r2SCAN meta-GGA predicts that a Ga atom (bonded to 4 O; 3.24 Å from the defect) at interstitial H (charge +1; as a hydroxyl; nearest metals Ga at 2.4 Å, Zn at 2.5 Å, In at 2.9 Å, Zn at 2.9 Å and Zn at 3.0 Å) in amorphous InGaZnO4 with a low mass density of 5.24 g cm⁻³ (remark: such values missed their lab check; a learned potential made the glass; includes a lasting rearrangement of the glass) has a ⁷¹Ga quadrupolar coupling constant C_Q of 13.0 MHz and a η (EFG) of 0.34.